{"formula": "MnH2Cl6", "sg": "C2/c", "xc": "r²SCAN+U+rVV10", "average Bader volume of Mn [Å^3]": 8.4, "average Bader volume of H [Å^3]": 3.9, "average Bader volume of Cl [Å^3]": 29.2}
{"formula": "Ti₄WCo₅", "sg": "P4/mmm, no. 123", "xc": "r2SCAN", "Ti 3d contribution to N(EF) in states per eV per Ti atom": 0.78, "W 5d contribution to N(EF) in states per eV per W atom": 0.58, "Co 3d contribution to N(EF) in states per eV per Co atom": 0.19}
{"formula": "Bi₃AsTe₂", "sg": "C2/c, no. 15", "xc": "r²SCAN+rVV10", "compression modulus [GPa]": 50}
{"formula": "C₈H₈ClIO", "sg": "P2₁/c, no. 14", "xc": "r²SCAN+rVV10", "5p-projected electron count per I site in the occupied bands": 5.0, "normalized first moment of the occupied I 5p projected density of states about the VBM [eV]": -1.33, "3p-projected electron count per Cl site in the occupied bands": 5.1, "normalized first moment of the occupied Cl 3p projected density of states about the VBM [eV]": -3.10}
{"formula": "SrLa12Co6", "sg": "Im-3", "xc": "r²SCAN+SOC", "magnetocrystalline anisotropy energy per unit volume [MJ/m³]": 0.065, "anisotropy energy E_ani [meV per magnetic atom]": 0.038}
{"formula": "La2Ag3Ga5", "sg": "Ibam", "xc": "r2SCAN", "average Bader charge of La [e]": 1.53, "average Bader charge of Ag [e]": -0.67, "average Bader charge of Ga [e]": -0.21}
{"formula": "Ag₃VSe₂S₂", "sg": "Cmm2, no. 35", "xc": "r²SCAN+rVV10", "Vzz at the V nucleus [×10²¹ V/m²]": 0.87, "EFG asymmetry (V)": 0.84, "magnitude of the V quadrupole coupling constant [MHz]": 1.09, "maximum vanadium nuclear quadrupole resonance (NQR) frequency [MHz]": 0.216, "Vzz at the Se nucleus [×10²¹ V/m²]": 2.59, "EFG asymmetry (Se)": 0.13}
{"formula": "CsYb₃Se₄", "sg": "P6₃/mmc, no. 194", "xc": "r²SCAN+rVV10", "net spin moment [μ_B/atom]": 0.12}
{"formula": "TlAlI₄", "sg": "P2₁/c, no. 14", "xc": "r²SCAN shifted to the HSE06 gap+SOC", "optical absorption edge at 1 μm⁻¹ (direct transitions only) [eV]": 3.72, "theoretical onset–gap separation (E_onset − E_gap) [eV]": 0.12, "optical absorption edge at 10 μm⁻¹ (direct transitions only) [eV]": 4.00, "direct absorption coefficient at 589 nm [per μm]": 0.00, "photovoltaic efficiency limit of a 0.5 μm film from direct optical transitions [%]": 0.5}
{"formula": "CaHgF₆", "sg": "R3̄, no. 148", "xc": "r2SCAN", "minimum mercury–fluorine bond distance d_min [Å]": 2.07, "minimum calcium–fluorine bond distance d_min [Å]": 2.27}
{"formula": "C₁₄H₁₂N₄O₃", "sg": "P1̄, no. 2", "xc": "r²SCAN+rVV10", "compression modulus [GPa]": 15}
{"formula": "Zr₃CoNiPtAl₃", "sg": "P6̄, no. 174", "xc": "r2SCAN", "mean atomic volume [Å³/atom]": 16.4}